Computed values

- InGa2B2Sb5 [R3m]: WC (remark: doubtful: it includes the strain energy of another functional's geometry) ΔEf 0.3 eV/atom
- tetragonal BeHg4Se5 [I-4, No. 82]: r²SCAN+D3(BJ) (remark: doubtful: the gap is so narrow that the bands may be crossed or inverted) calculated Eg^dir 0.116 eV